Calculated properties

With rev-vdW-DF2, we obtain for TiPo in P63/mmc (remark: doubtful: it includes the strain energy of another functional's geometry) an E_form of -0.2 eV per atom. With BLYP, we obtain for Au3Zn7Cu in #8 (remark: doubtful: it includes the strain energy of another functional's geometry) an E_form of -0.1 eV per atom. With PBEsol, we obtain for Rh2Co12NiPt in #139 an E_form of 0.0 eV per atom. Calculations on Ba2Sr2RhAu in P-4m2 with r2SCAN-L (remark: doubtful: it includes the strain energy of another functional's geometry) yield an E_form of -0.4 eV per atom. With HSE06, we obtain for Sb5Se8 in F-43m (remark: doubtful: it includes the strain energy of another functional's geometry) an E_form of -0.2 eV per atom. With OFR2, we obtain for a sheet of MoSeTe in Pnnm (1 layer) (remark: doubtful: it includes the strain energy of another functional's geometry) an E_form of -0.5 eV per atom. With optPBE-vdW, we obtain for FeCo3Ni12 in #123 (remark: doubtful: it includes the strain energy of another functional's geometry) an E_form of 0.0 eV per atom. Calculations on TiRu6Al5 in Cmmm with r2SCAN+SOC (remark: doubtful: it includes the strain energy of another functional's geometry) yield an E_form of -0.8 eV per atom. With AM05, we obtain for SrI2 in #61 an E_form of -2.1 eV per atom. In experiments on SrI2 (Pbca), the formation enthalpy is -570 kJ/mol, or -1.97 eV/atom (298 K). Calculations on ScRhAs in #189 with r2SCAN+SOC (remark: doubtful: it includes the strain energy of another functional's geometry) yield an E_form of -1.2 eV per atom. With LDA, we obtain for PtSnNb2S8 in #6 (remark: doubtful: it includes the strain energy of another functional's geometry) an E_form of -0.8 eV per atom. Calculations on TaWMo in I4mm with PBEsol yield an E_form of -0.1 eV per atom.